Calculated properties

According to r²SCAN+rVV10 with HSE06 band edges, ZnGeAs2 (100) [I-42d]/BeTe (100) [F-43m], fit 2 (remark: not checked against measurements) has a valence offset (film less substrate) of 0.13 eV and a conduction offset (film less substrate) of -1.24 eV.